Computed values

gaseous Ru(CO)2⁻, doublet, anion of: dicarbonylruthenium
functional: ωB97X-D3(BJ)
Ru(center)–C(ligand) distance: 1.844 angstrom
bond angle ∠(C–Ru–C): 123 °

non-crystalline Ga-Zn oxide of metal composition Ga:Zn = 5:1, O vacancy holding one H (charge 0; as H on metal; the missing O was bonded to 3 Ga; nearest metals Ga at 1.6 Å, Ga at 1.7 Å, Ga at 1.9 Å, Zn at 3.2 Å and Ga at 3.3 Å)
functional: HSE06 hybrid DFT
remark: not checked against measurements; a learned potential made the glass
ΔE vs. the mean of the q+1 and q−1 charge states (state q never stable if ΔE > 0): 0.93 eV

gas-phase dissociative ionization e⁻ + AlMe2(SMe) → AlMe(SMe)⁺ + CH3 + 2 e⁻
functional: B2GP-PLYP-D3(BJ)//ωB97X-D3(BJ)
remark: not checked against measurements
0 K thermochemical limit for the reaction: 9.86 eV

amorphous 2:3:1 indium-gallium-zinc oxide, In atom (bonded to 5 O at 2.05 to 2.22 Å), defect-free, quenched sample 2
functional: r²SCAN with semicore states
remark: such values missed their lab check, which had only other elements; a learned potential made the glass
¹¹⁵In quadrupole coupling C_Q (eQV_zz/h): 254 MHz

the reaction Ti(cyclo[CCHCHCHCHCH])* → Ti* + cyclo[CCHCHCHCHCH]* on Al-terminated Al3Ti(110)
functional: harmonic transition-state theory on r²SCAN+rVV10//rev-vdW-DF2
remark: the same calculation in rev-vdW-DF2 missed its lab check on barriers; the saddle has no imaginary mode on a rigid slab; the program warned about an electronic state
log₁₀(k_−1/s⁻¹), reverse step, per site with θ = 1 for each reacting adsorbate, T = 300 °C: 9.6

CH4 on the Si-terminated C49-TiSi2(021) surface (a < c < b)
functional: optB88-vdW//rev-vdW-DF2
remark: the same calculation in rev-vdW-DF2 missed its lab check
E_ads (negative if bound): -0.16 eV

β-Ga2O3 (#12), Cr-for-Ga substitution, charge +1, spin 1, on the Ga site with 6 O at a mean 2.00 Å, about Cs symmetry, nucleus: Ga with 4 O at 1.82 to 1.89 Å, 3.32 Å from the atom with the most spin, mean of 2 alike
functional: HSE06 hybrid DFT
remark: the isotropic part lacks core polarization
⁶⁹Ga principal hyperfine coupling constant (smallest in magnitude): 14.6 MHz
middle principal value of A(⁶⁹Ga) by magnitude: 14.8 MHz
gallium-69 hyperfine parameter along the principal axis of strongest coupling: 18.4 MHz

the reaction MoH(cyclo[CCHCHCHCH])(CO)3* → MoH(CO)3* + cyclo[CCHCHCHCH]* on Mo(110)
functional: harmonic transition-state theory on rev-vdW-DF2
remark: this method missed its lab check on barriers; the barrier may be far too high, as the path may not begin at the reactant's lowest pose
log10 kf(200 °C) in s⁻¹: 5.4
log10 kf(300 °C) in s⁻¹: 6.7
log10 kf(400 °C) in s⁻¹: 7.7
log₁₀(k_−1/s⁻¹), reverse step, per site with θ = 1 for each reacting adsorbate, T = 300 °C: 3.2

Σ29 (730)[001] symmetric tilt grain boundary in fcc Ir
functional: PBEsol + Landauer transport
remark: the same calculation in r2SCAN missed its lab check
resistance-area product: 0.672 fΩ m²
average probability of electron reflection: 58.1 %
area-normalized Landauer conductance: 0.8654 ×10¹⁵ S/m²

Si(111) with one H on each top Si atom, etch step H2O2(g) → H2O (near the surface, with no covalent bond to it) + O (on its neighbour Si and the site's own Si), with the surface's Si-Si (the named bond) parted (the first reaction of H2O2 near the Si-Si back bond of (*Si)3SiH), 1.15 nm² cell
functional: r²SCAN+rVV10
remark: a structure isn't fully relaxed
zero-point correction to the activation barrier from the adsorbed state: -0.05 eV
zero-point correction to the apparent activation barrier, measured from the separated reactants: -0.02 eV

amorphous InGaZnO4 of low density (5.53 g/cm³), O atom (bonded to 4 In; 3.56 Å from the defect) at interstitial H (charge -1; as a hydroxyl; nearest metals Zn at 2.4 Å, Ga at 2.4 Å, Ga at 2.5 Å, Ga at 2.6 Å and In at 2.7 Å)
functional: r2SCAN meta-GGA
remark: such values missed their lab check; a learned potential made the glass; metals trap two of the electrons, and in HSE06 such forms are almost never as stable as charge +1; includes a lasting rearrangement of the glass
C_Q(¹⁷O): -1.48 MHz
asymmetry ηQ of the quadrupole coupling tensor: 0.62

neutral Co atom interacting with a neutral Ni atom in vacuum, lowest electronic state found, relative to the separate atoms
functional: scalar-relativistic ωB97M-V
remark: not checked against measurements
potential energy of interaction with the atoms 0.6 Å apart: 606.4 eV
potential energy of interaction with the atoms 0.7 Å apart: 337.7 eV
potential energy of interaction with the atoms 0.8 Å apart: 198.4 eV
potential energy of interaction with the atoms 0.9 Å apart: 119.6 eV
potential energy of interaction with the atoms 1 Å apart: 71.41 eV
potential energy of interaction with the atoms 1.1 Å apart: 42.21 eV

pristine Cu(111) compared to a-SiO2 with a surface OH density of 4.1 per nm², initial uptake of isopropoxodimethylaluminium after the inhibitor acetylacetone (enol) (100 Pa; a layer with a one-molecule gap in each cell wherever it stays), precursor at 10 Pa
functional: transition-state theory on rev-vdW-DF2//r²SCAN+rVV10 (no better than guessing on published processes)
remark: this method missed its lab check on sticking probabilities; first steps on ideal surfaces, not a film's selectivity; one patch of a glass that a learned potential made; the limits are for a further step that takes 1 s or no time; the reference surface relaxed to a lower form; the slab has a lower form; this approach missed its lab check on selectivity; uptake on Cu(111) is rough; uptake on SiO2 may be too high
lower bound on the uptake rate on Cu(111) relative to that on SiO2 at 250 °C, as log10: -1.3
lower bound on the uptake rate on Cu(111) relative to that on SiO2 at 350 °C, as log10: -1.9
upper limit of log10(R_Cu(111)/R_SiO2) for uptake at 250 °C: -0.1
upper limit of log10(R_Cu(111)/R_SiO2) for uptake at 350 °C: -0.4

gaseous BH(NH2), name: amidohydridoboron
functional: r²SCAN-D4//ωB97X-D3(BJ)
remark: not checked against measurements; more diffuse functions might bind the anion more; the ion is at best metastable
electron affinity (adiabatic): -0.32 eV
anion vertical detachment energy: -0.10 eV

gas-phase ion-pair formation e⁻ + Al(nPr)Cl2 → Al(nPr)Cl⁺ + Cl⁻ + e⁻
functional: ωB97M-V//ωB97X-D3(BJ)
remark: not checked against measurements
0 K thermochemical limit for the reaction: 8.01 eV

non-crystalline Ga-Zn oxide of metal composition Ga:Zn = 1:1, Zn atom (neighbours O at 1.90, 1.91, 1.91 and 2.35 Å; nearest metal Ga at 2.87 Å; 2.34 Å from the defect) at interstitial H (charge +1; as a hydroxyl; nearest metals Zn at 2.3 Å, Zn at 2.4 Å, Zn at 2.5 Å, Zn at 2.8 Å and Zn at 3.2 Å)
functional: HSE06 on r²SCAN geometries
remark: such values missed their lab check; a learned potential made the glass
⁶⁷Zn NMR quadrupolar coupling parameter C_Q: 42.6 MHz
asymmetry ηQ of the quadrupole coupling tensor: 0.24

a Si dangling bond (backed by two C and one N) near the interface of nitrided SiO2 on 4H-SiC(11-20), 0.6 Å into the 4H-SiC from interface 2, total charge +1, reaction: Si-H + H on an anion → bare Si + H2
functional: HSE06 hybrid DFT
remark: one path at one site in one model; the reactants have a lower arrangement; this method missed its lab check
Ea,fwd: 0.64 eV
energy difference between final and initial states, E_f − Ei: 0.28 eV

reaction of adsorbed Ti(NH2)Br2 to give adsorbed Ti(HBr)(NH)Br on a slab of TiN(100) terminated by N/Ti
functional: rev-vdW-DF2
remark: this method puts whole depositions too far uphill
reaction energy with each species adsorbed separately: 2.41 eV

electron-induced loss of a singly charged bromine cation from gas-phase WBr4 leaving neutral WBr3 and 2 free electrons
functional: ωB97M-V//ωB97X-D3(BJ)
remark: not checked against measurements
0 K thermochemical limit for the reaction: 14.85 eV

polar Pca2₁ phase of HfO2 with 3.12 cat.% Ba and compensating vacancies on 1.56% of O sites, (001) film at +2% biaxial strain, one quasi-random Hf31BaO63 cell
functional: r2SCAN meta-GGA
remark: not checked against measurements
computed VBM–CBM gap (counting any defect levels): 4.34 eV

amorphous SiO2 with 4.1 OH per nm², reaction [CH2O3S]H* + RuO4 → [CH2O3S]ORuO2(OH)* at a full inhibitor layer of methanesulfonic acid (bound by MeSO3H + OH* → CH3SO3* + H2O; 3.4 per nm²), 1.45 nm² cell, gas at 10 Pa
functional: transition-state theory on optB88-vdW//r²SCAN+rVV10
remark: not checked against measurements; an unconfirmed saddle; one patch of a glass that a learned potential made; the slab has a lower form; with estimated vibrations
Arrhenius activation energy of the reaction from the adsorbed state at 250 °C: 1.34 eV
lg(k/s⁻¹) for the reaction starting from the adsorbed state, 250 °C: -1.4
log10(k_rev/s⁻¹) at 250 °C: -4.8
log10 of the reaction probability at 250 °C: -12.3

gaseous ScCp, name: (cyclopentadienyl)scandium
functional: r²SCAN-D4//ωB97X-D3(BJ)
remark: not checked against measurements
vertical ionisation energy (VIE): 5.54 eV
adiabatic ionisation energy: 5.50 eV
EA (vertical): 0.49 eV
electron affinity (adiabatic): 0.53 eV
anion vertical detachment energy: 0.56 eV

InP (#216), ordered alloy with scandium at a site fraction x = 1/8 on the indium sublattice, neutral In7ScP8 cell of symmetry F-43m, in tension along [111], other stresses relaxed
functional: r2SCAN meta-GGA
strain energy at 15% tensile strain: 158.2 meV atom⁻¹
strain energy at 16.8% tensile strain: 190.7 meV atom⁻¹
strain energy at 17.5% tensile strain: 204.4 meV atom⁻¹
strain energy at 18.8% tensile strain: 227.3 meV atom⁻¹
strain energy at 20% tensile strain: 248.9 meV atom⁻¹

atomic Br adsorbed on fluorinated α-Al2O3(0001), with 15.3 bridging F per nm², coverage 0.73 per nm²
functional: r²SCAN+rVV10
q_ads (Bader, net): 0.01 e
change in vacuum level on adsorption: 0.04 eV
absolute Hirshfeld spin moment of the adsorbate: 0.96 μB